Simulation summary

[PBEsol] ThSbAs [P4/nmm, no. 129]: resistivity of a square wire of width 8 nm at 300 K = 38.7 μΩ·cm